crystal	symmetry	measured	theory	calculated band-gap energy [eV]
lutetium gallium selenide (LuGaSe2)	Pm	-	rev-vdW-DF2+U	0.25
lanthanum titanium oxide (La2Ti2O7)	C2/m	La2Ti2O7 (P21): optical gap = 4.0 eV	RS-DDH	6.41